DFT results

Crystal; Space group; Case; Theory; Remark; Isotropic ¹H hyperfine coupling a [MHz]; Axial ¹H hyperfine coupling b (A∥ = a + 2b) [MHz]; Net spin on the atom (in its Voronoi cell) [electrons]
cubic yttrium sesquioxide; Ia3̄, #206; Al_Y–Hᵢ pair, charge 0, spin 1/2, on the Y site with 6 O at a mean 2.28 Å, about C1 symmetry, nucleus: H with 1 O at 1.90 Å and 4 Y at 2.27 to 2.70 Å, part of the defect and with the most spin; r2SCAN on HSE06 geometries; this charge is never the stable one; 968; -1.94; 0.528